Computed values

Formula & Space group & System & Functional & Remark & Result \\
\hline
interstitial B impurity in the subsurface of Ru(10-15) (stepped) & - & B: 1.0 at./nm², strongest-binding site 2.15–4.3 Å deep & rev-vdW-DF2 & - & height of B relative to the top atomic plane of the clean surface -5.09 angstrom; minimum B–Ru interatomic distance 2.02 angstrom; net charge on boron (Bader partitioning) -0.04 e \\
thermal ALD of Cu on Cu(111) from Cu(P(CH3)3)Cp, then CH3CH2I, then H2 & - & doses: 10 Pa for 2 s then 100 Pa for 10 s then 100 Pa for 10 s, with 5 s purges & a mean-field microkinetic model on r²SCAN+rVV10//rev-vdW-DF2 (worse than guessing on published processes) & this model missed its lab check; the precursor already loosens a ligand as it lands; the model has no sink for the precursor's carbon, so any that stays limits growth; self-limited growth & net GPC (Cu, 100 °C) 0.81 atoms/nm²; net GPC (Cu, 200 °C) 2.6 atoms/nm²; net GPC (Cu, 300 °C) 3.3 atoms/nm²; net GPC (Cu, 400 °C) 4.8 atoms/nm² \\
Ir(111) surface with a 1/4 ML (2×2) oxygen overlayer in fcc hollow sites & - & C atom (in C3H9AlN; bonded to 3 H and N; one of 3 alike) of reacted AlH3(NMe3) (split into C3H11AlN (on Ir and O) and H (on Ir)), 0.98 nm⁻² coverage & PBEsol ΔSCF on r²SCAN+rVV10 geometries & its lab check passed, but had no case like this; other products may be lower; the hole is probably overscreened in this small cell & binding energy of the C 1s photoemission line (zero at the Fermi level, calibrated using one measured line) 286.87 eV \\
O vacancy with added N near the interface of nitrided SiO2 on the polar faces of 4H-SiC & - & depth 0.9 Å in the nitrided amorphous SiO2 from interface 1 with the Si-face (0001) 4H-SiC & TASK & one site in one model; one charge is only metastable; its rebonding leaves an atom further out short of a bond; the same calculation in HSE06 missed its lab check & position of the +1/0 charge transition level relative to the valence-band maximum of 4H-SiC -0.65 eV \\
α-quartz SiO2(10-10) with a vicinal silanol density of 7.6 nm⁻² & - & etch step (*O)Si(OH)3 + H2O(g) → *OH + Si(OH)4(g) (H2O breaking the last Si-O back bond; once the site has reacted with 2 H2O), 1.31 nm² surface cell & rev-vdW-DF2//r²SCAN+rVV10 & r2SCAN+rVV10 missed its lab check on barriers & activation energy from the adsorbed state 1.40 eV; relative TS energy (separated reactants = 0) 0.63 eV; E(TS) − E(adsorbed products) 0.88 eV; max(E_later − E_earlier) over all pairs of states on the reaction pathway, desorption included 1.48 eV \\
metallic rhodium & Fm-3m & brittle cleavage along a (111) sheet of Zn solutes occupying Rh lattice sites, Zn areal density 4.0 nm⁻², i.e. 1 per 4 in-plane primitive cells, uncharged cell, interlayer spacing 2.19 Å at the cut & r2SCAN & not checked against measurements; r2SCAN probably overstates the clean faces' magnetism & relaxed cleavage energy (sum over both faces) 4.31 J/m^2 \\
AbbA-BccB-CaaC-BccB-stacked 4-layer GaS & - & stacking listed bottom to top, anions in uppercase & rev-vdW-DF2 & not checked against measurements & in-plane lattice constant held at the single-layer value 3.600 angstrom; potential step ΔV (upper minus lower vacuum) -17.0 mV; out-of-plane 2D polarisation (positive upwards) -0.151 pC/m \\
rutile TiO2 & P42/mnm & Tc on Ti's site, net spin 2 μB at charge +1 and 3 μB at charge 0 & r²SCAN + one-dimensional multiphonon theory with HSE06 coupling & depends on the cell's size; other routes probably dominate; such values missed their lab check badly, and real capture can be far faster & electron trapping cross-section at room temperature, direct multiphonon mechanism, trap charge +1 before capture 4e-19 cm² \\
P21/c monoclinic phase of Hf0.5Zr0.5O2 with Pr dopants at 6.25% of cation sites and charge-neutralizing O vacancies at 1.56% of sites & - & cell and ions relaxed to zero stress, single Hf15Zr15Pr2O63 SQS cell & PBEsol & - & mean static relative permittivity at constant strain 19.6; lowest eigenvalue of the clamped static dielectric tensor 16.3; intermediate principal low-frequency dielectric constant at constant strain, ionic plus electronic 20.4; largest eigenvalue of the static dielectric tensor at fixed strain 22.2 \\
ordered Ga0.125Al0.875N & Cm & Ar in an interstitial position, ordered phase of the alloy & HSE06 & the carriers may be the host's own; a lower state may be missing; a charge may not be stable; this method missed its lab check on levels & emission linewidth at room temperature for electron capture by the +1 charge state 0.76 eV \\
SiCl4/PF3-covered δ-Ni2Si(100) (b < a < c, Ni-terminated, 2.9 PF3/nm²) & - & surface cell area 1.05 nm² & rev-vdW-DF2 & this method missed its lab check on clean surfaces & ΔE_ads (negative for stable adsorption) -0.69 eV; coverage-induced change in adsorption energy from the clean surface (positive if weaker) 0.26 eV \\
(100) germanium with a 2×1 dimer reconstruction and every dimer atom singly H-terminated & - & etch step (*Ge)2(*GeH)GeH + HCl(g) → (*Ge)2GeHCl + *GeH2 (HCl breaking the Ge-Ge dimer bond), 1.28 nm² surface cell & HSE06-D3(BJ)//r²SCAN+rVV10 & r2SCAN+rVV10 missed its lab check on barriers; a lower path may exist & activation energy from the adsorbed state 1.55 eV; overall energy barrier (largest rise from any state to a later one) 1.55 eV \\
SiH3SiH2(ads) → SiH3(ads) + SiH2(ads) on mixed-terminated (Si/Ti) Ti5Si3(0001) & - & - & harmonic transition-state theory on rev-vdW-DF2 & this method missed its lab check on barriers; the program warned about an electronic state; an earlier saddle may be higher & log10 of the forward rate constant in s⁻¹ at 200 °C 7.2; log10 of the forward rate constant in s⁻¹ at 300 °C 8.2; log10 of the forward rate constant in s⁻¹ at 400 °C 8.9; log10 of the reverse rate constant in s⁻¹ at 300 °C, per site at unit coverages -0.2 \\
gaseous W(O)Et4 & - & name: tetraethyloxotungsten & binary-encounter-Bethe (BEB) theory on Hartree-Fock orbitals with an ωB97M-V threshold & not checked against measurements & σ_max (total electron-impact ionization) 28.0 Å²; electron energy E_max at peak ionization cross section 76 eV \\
a-Ga-Zn-O (cation ratio Ga:Zn = 2:1) & - & O atom (bonded to 2 Ga and 1 Zn; 3.94 Å from the defect) at interstitial H (charge -1; as H on metal; nearest metals Ga at 1.6 Å, Ga at 3.3 Å, Ga at 3.4 Å, Ga at 3.5 Å and Ga at 3.5 Å) & r2SCAN & such values missed their lab check; a learned potential made the glass; usually not the lowest form at this charge & ¹⁷O quadrupolar coupling constant C_Q 5.74 MHz; quadrupole asymmetry parameter η 0.78 \\
an N dangling bond (backed by two Si) with added F near the interface of Si3N4 on Si(001) & - & 4.1 Å into the amorphous Si3N4 from interface 2 & r2SCAN & one site in one model; the site was built around H, so may be tight; a lower structure may be missing; not checked against measurements & energy change on passivation, with atoms exchanged with F2 molecules and the Fermi level at the centre of the silicon band gap (negative if energy is released) 0.02 eV; ΔE_pass (from HF, 1/2 H2 released, EF at Si midgap, negative if exothermic) 2.83 eV \\